Calculated properties

## PdPoBr2 (P2_1/m)
r2SCAN+rVV10 shifted to the HSE06 gap results
calculated excess of the optical onset over the energy gap: 0.54 eV
photon energy at which the direct absorption coefficient reaches 10 μm⁻¹: 1.60 eV
direct absorption coefficient at 589 nm: 35 per μm
theoretical maximum power conversion efficiency of a 0.5 μm thick solar cell from direct absorption: 17.0 %

## Fe4O3F5 (Cmcm)
r2SCAN+U shifted to the HSE06 gap results
calculated excess of the optical onset over the energy gap: 0.04 eV
photon energy at which the direct absorption coefficient reaches 10 μm⁻¹: 1.62 eV
direct absorption coefficient at 589 nm: 0.22 per μm
theoretical maximum power conversion efficiency of a 0.5 μm thick solar cell from direct absorption: 14.2 %

## ULa2S5 (Pnma)
r2SCAN shifted to the HSE06 gap results
calculated excess of the optical onset over the energy gap: 0.13 eV
photon energy at which the direct absorption coefficient reaches 10 μm⁻¹: 3.44 eV
direct absorption coefficient at 589 nm: 2.2 per μm
theoretical maximum power conversion efficiency of a 0.5 μm thick solar cell from direct absorption: 26.0 %

## Cs3Ag3Bi2 (R-3m)
r2SCAN+rVV10 shifted to the HSE06 gap results
calculated excess of the optical onset over the energy gap: 0.30 eV
photon energy at which the direct absorption coefficient reaches 10 μm⁻¹: 2.10 eV
direct absorption coefficient at 589 nm: 10 per μm
theoretical maximum power conversion efficiency of a 0.5 μm thick solar cell from direct absorption: 20.1 %

## CsRbPb2Sb2 (P3m1)
r2SCAN+rVV10 shifted to the HSE06 gap results
calculated excess of the optical onset over the energy gap: 0.15 eV
photon energy at which the direct absorption coefficient reaches 10 μm⁻¹: 1.50 eV
direct absorption coefficient at 589 nm: 30 per μm
theoretical maximum power conversion efficiency of a 0.5 μm thick solar cell from direct absorption: 19.4 %

## MoTl3F6 (R-3m)
r2SCAN+U shifted to the HSE06 gap results
calculated excess of the optical onset over the energy gap: 1.06 eV
photon energy at which the direct absorption coefficient reaches 10 μm⁻¹: 4.26 eV
direct absorption coefficient at 589 nm: 0.10 per μm
theoretical maximum power conversion efficiency of a 0.5 μm thick solar cell from direct absorption: 6.9 %

## Li4RaAs2 (R-3m)
r2SCAN shifted to the HSE06 gap results
calculated excess of the optical onset over the energy gap: 0.54 eV
photon energy at which the direct absorption coefficient reaches 10 μm⁻¹: 2.00 eV
direct absorption coefficient at 589 nm: 12 per μm
theoretical maximum power conversion efficiency of a 0.5 μm thick solar cell from direct absorption: 18.8 %

## Sm2Te2S (Cmcm)
r2SCAN+rVV10 shifted to the HSE06 gap results
remark: 4f levels left out
calculated excess of the optical onset over the energy gap: 1.27 eV
photon energy at which the direct absorption coefficient reaches 10 μm⁻¹: 2.15 eV
direct absorption coefficient at 589 nm: 9.0 per μm
theoretical maximum power conversion efficiency of a 0.5 μm thick solar cell from direct absorption: 6.6 %

## Zn3Mg3As4 (Cm)
r2SCAN shifted to the HSE06 gap results
calculated excess of the optical onset over the energy gap: 0.32 eV
photon energy at which the direct absorption coefficient reaches 10 μm⁻¹: 2.11 eV
direct absorption coefficient at 589 nm: 9.7 per μm
theoretical maximum power conversion efficiency of a 0.5 μm thick solar cell from direct absorption: 24.4 %

## HfNiTl2O6 (R3)
r2SCAN+U shifted to the HSE06 gap results
calculated excess of the optical onset over the energy gap: 0.39 eV
photon energy at which the direct absorption coefficient reaches 10 μm⁻¹: 3.09 eV
direct absorption coefficient at 589 nm: 0.57 per μm
theoretical maximum power conversion efficiency of a 0.5 μm thick solar cell from direct absorption: 15.2 %

## BiCa2Ba2AsO (I4mm)
r2SCAN+rVV10 shifted to the HSE06 gap results
calculated excess of the optical onset over the energy gap: 0.02 eV
photon energy at which the direct absorption coefficient reaches 10 μm⁻¹: 2.54 eV
direct absorption coefficient at 589 nm: 6.9 per μm
theoretical maximum power conversion efficiency of a 0.5 μm thick solar cell from direct absorption: 28.4 %

## Mg2AuInS4 (I-42m)
r2SCAN shifted to the HSE06 gap results
calculated excess of the optical onset over the energy gap: 0.04 eV
photon energy at which the direct absorption coefficient reaches 10 μm⁻¹: 3.28 eV
direct absorption coefficient at 589 nm: 0.00 per μm
theoretical maximum power conversion efficiency of a 0.5 μm thick solar cell from direct absorption: 18.0 %

## AgFeSe2O8 (C2/m)
r2SCAN+U shifted to the HSE06 gap results
calculated excess of the optical onset over the energy gap: 0.10 eV
photon energy at which the direct absorption coefficient reaches 10 μm⁻¹: 3.31 eV
direct absorption coefficient at 589 nm: 0.00 per μm
theoretical maximum power conversion efficiency of a 0.5 μm thick solar cell from direct absorption: 11.1 %

## Au2GdO4 (C2/c)
r2SCAN shifted to the HSE06 gap results
calculated excess of the optical onset over the energy gap: 0.10 eV
photon energy at which the direct absorption coefficient reaches 10 μm⁻¹: 2.02 eV
direct absorption coefficient at 589 nm: 31 per μm
theoretical maximum power conversion efficiency of a 0.5 μm thick solar cell from direct absorption: 20.0 %

## GaIn2Ir (I4_1/amd)
r2SCAN shifted to the HSE06 gap results
calculated excess of the optical onset over the energy gap: 0.72 eV
photon energy at which the direct absorption coefficient reaches 10 μm⁻¹: 1.63 eV
direct absorption coefficient at 589 nm: 34 per μm
theoretical maximum power conversion efficiency of a 0.5 μm thick solar cell from direct absorption: 11.5 %

## Ga2CdSe3S (P1)
r2SCAN+rVV10 shifted to the HSE06 gap results
calculated excess of the optical onset over the energy gap: 0.05 eV
photon energy at which the direct absorption coefficient reaches 10 μm⁻¹: 3.59 eV
direct absorption coefficient at 589 nm: 0.00 per μm
theoretical maximum power conversion efficiency of a 0.5 μm thick solar cell from direct absorption: 9.1 %